{"formula": "VTa2Si2", "sg": "P4/mbm, tetragonal", "xc": "PBEsol+DMFT", "maximum PM-phase persistent d-shell moment [μ_B]": 0.384, "max. d-shell μ_inst [μ_B]": 1.868}
{"formula": "NiLiSO4F", "sg": "P-1, triclinic", "case": "neutral sulfur antisite on the nickel site (site 1 of 2), 32-atom cell", "xc": "PBEsol+DMFT", "maximum PM-phase persistent d-shell moment [μ_B]": 1.901, "max. d-shell μ_inst [μ_B]": 1.927}
{"formula": "CoB2SnO6", "sg": "R-3, rhombohedral", "xc": "PBEsol+DMFT", "maximum PM-phase persistent d-shell moment [μ_B]": 2.882, "max. d-shell μ_inst [μ_B]": 2.903}
{"formula": "Pt4PdFe4", "sg": "I4/mmm, tetragonal", "xc": "PBEsol+DMFT", "maximum PM-phase persistent d-shell moment [μ_B]": 2.742, "max. d-shell μ_inst [μ_B]": 2.919}
{"formula": "GaMn2Mo", "sg": "Fm-3m, cubic", "xc": "PBEsol+DMFT", "maximum PM-phase persistent d-shell moment [μ_B]": 1.701, "max. d-shell μ_inst [μ_B]": 2.611, "quasiparticle mass enhancement": 3.246}
{"formula": "Co8MoW2Nb", "sg": "P-4m2, tetragonal", "xc": "PBEsol+DMFT", "maximum PM-phase persistent d-shell moment [μ_B]": 0.361, "max. d-shell μ_inst [μ_B]": 1.794}
{"formula": "δ-Ni2Al3", "xc": "PBEsol+DMFT", "maximum PM-phase persistent d-shell moment [μ_B]": 0.022, "max. d-shell μ_inst [μ_B]": 0.938}
{"formula": "SnHfMn2O6", "sg": "R3, rhombohedral", "case": "indium at the manganese position (6-fold site), 1 in 8", "xc": "PBEsol+DMFT", "maximum PM-phase persistent d-shell moment [μ_B]": 4.850, "max. d-shell μ_inst [μ_B]": 4.865}
{"formula": "dicobalt carbide", "sg": "Pnnm, orthorhombic", "xc": "PBEsol+DMFT", "maximum PM-phase persistent d-shell moment [μ_B]": 0.209, "max. d-shell μ_inst [μ_B]": 1.445, "quasiparticle mass enhancement": 1.548}
{"formula": "Fe2MnGe", "sg": "F-43m, cubic", "case": "(110) surface, 6.0 Å film", "xc": "PBEsol+DMFT", "maximum PM-phase persistent d-shell moment [μ_B]": 3.201, "max. d-shell μ_inst [μ_B]": 3.425}
{"formula": "alpha-MoB2", "sg": "P6/mmm", "xc": "PBEsol+DMFT", "maximum PM-phase persistent d-shell moment [μ_B]": 0.147, "max. d-shell μ_inst [μ_B]": 1.742}
{"formula": "Fe5Ni3", "sg": "R3m", "xc": "PBEsol+DMFT", "maximum PM-phase persistent d-shell moment [μ_B]": 2.045, "max. d-shell μ_inst [μ_B]": 2.479}
{"formula": "Hf5VC2N4", "sg": "P3m1", "xc": "PBEsol+DMFT", "maximum PM-phase persistent d-shell moment [μ_B]": 0.459, "max. d-shell μ_inst [μ_B]": 1.861}
{"formula": "PtCo2Ni", "sg": "P3m1, trigonal", "xc": "PBEsol+DMFT", "maximum PM-phase persistent d-shell moment [μ_B]": 1.036, "max. d-shell μ_inst [μ_B]": 1.715, "quasiparticle mass enhancement": 2.416}
{"formula": "chalcopyrite copper gallium sulfide", "case": "titanium at the gallium position, 6.25% Ti", "xc": "PBEsol+DMFT", "maximum PM-phase persistent d-shell moment [μ_B]": 1.011, "max. d-shell μ_inst [μ_B]": 1.559}
{"formula": "FeMgLiO3", "sg": "C2, monoclinic", "case": "neutral iron vacancy defect, 36-atom cell", "xc": "PBEsol+DMFT", "maximum PM-phase persistent d-shell moment [μ_B]": 4.648, "max. d-shell μ_inst [μ_B]": 4.680}
{"formula": "CuRh5Ti4", "sg": "P4/mmm, tetragonal", "xc": "PBEsol+DMFT", "maximum PM-phase persistent d-shell moment [μ_B]": 0.156, "max. d-shell μ_inst [μ_B]": 1.579}
{"formula": "Hg7MnS8", "sg": "P-4m2, tetragonal", "case": "far pair", "xc": "PBEsol+DMFT", "maximum PM-phase persistent d-shell moment [μ_B]": 4.758, "max. d-shell μ_inst [μ_B]": 4.784}
{"formula": "Ga5Ni2La", "sg": "Immm, orthorhombic", "xc": "PBEsol+DMFT", "maximum PM-phase persistent d-shell moment [μ_B]": 0.028, "max. d-shell μ_inst [μ_B]": 0.973, "quasiparticle mass enhancement": 1.088}
{"formula": "cobalt(II) telluride", "sg": "P4/nmm, tetragonal", "xc": "PBEsol+DMFT", "maximum PM-phase persistent d-shell moment [μ_B]": 0.245, "max. d-shell μ_inst [μ_B]": 1.446, "quasiparticle mass enhancement": 1.406}
{"formula": "manganese diantimonide", "sg": "Pa-3, cubic", "case": "(111) surface, 11.2 Å film", "xc": "PBEsol+DMFT", "maximum PM-phase persistent d-shell moment [μ_B]": 3.357, "max. d-shell μ_inst [μ_B]": 3.523}
{"formula": "V3C2", "sg": "R-3c, rhombohedral", "xc": "PBEsol+DMFT", "maximum PM-phase persistent d-shell moment [μ_B]": 0.154, "max. d-shell μ_inst [μ_B]": 1.776}
{"formula": "Al3Co2", "sg": "I4/mmm, tetragonal", "xc": "PBEsol+DMFT", "maximum PM-phase persistent d-shell moment [μ_B]": 0.304, "max. d-shell μ_inst [μ_B]": 1.336}
{"formula": "Co6SiGe2", "sg": "P-62m, hexagonal", "xc": "PBEsol+DMFT", "maximum PM-phase persistent d-shell moment [μ_B]": 0.522, "max. d-shell μ_inst [μ_B]": 1.478}
{"formula": "Pd2Pt2La3Ge4", "sg": "Immm, orthorhombic", "xc": "PBEsol+DMFT", "maximum PM-phase persistent d-shell moment [μ_B]": 0.027, "max. d-shell μ_inst [μ_B]": 0.760}
{"formula": "Al10CuCoW4", "sg": "Pmmm, orthorhombic", "xc": "PBEsol+DMFT", "maximum PM-phase persistent d-shell moment [μ_B]": 1.342, "max. d-shell μ_inst [μ_B]": 1.735}
{"formula": "epsilon carbide (Fe3C)", "xc": "PBEsol+DMFT", "maximum PM-phase persistent d-shell moment [μ_B]": 1.299, "max. d-shell μ_inst [μ_B]": 2.137}
{"formula": "V2AlC MAX phase", "sg": "P63/mmc", "case": "Se substituting for C, 1 in 8", "xc": "PBEsol+DMFT", "maximum PM-phase persistent d-shell moment [μ_B]": 0.236, "max. d-shell μ_inst [μ_B]": 1.842}
{"formula": "CrAl", "sg": "P4/nmm", "case": "neutral Al vacancy, 32-atom cell", "xc": "PBEsol+DMFT", "maximum PM-phase persistent d-shell moment [μ_B]": 0.358, "max. d-shell μ_inst [μ_B]": 2.021}
{"formula": "MnSbS2Cl", "sg": "Pnma", "case": "Se substituting for S (5-fold site), 1 in 16", "xc": "PBEsol+DMFT", "remark": "not the ground state", "maximum PM-phase persistent d-shell moment [μ_B]": 4.825, "max. d-shell μ_inst [μ_B]": 4.843}
{"formula": "VKS2O8", "sg": "C2/m, monoclinic", "case": "neutral copper at an interstitial site, 36-atom cell", "xc": "PBEsol+DMFT", "maximum PM-phase persistent d-shell moment [μ_B]": 2.946, "max. d-shell μ_inst [μ_B]": 3.036}
{"formula": "ZnMnF4", "sg": "P2_1/c, monoclinic", "case": "(010) surface, 4.8 Å film", "xc": "PBEsol+DMFT", "remark": "not the ground state", "maximum PM-phase persistent d-shell moment [μ_B]": 4.920, "max. d-shell μ_inst [μ_B]": 4.928}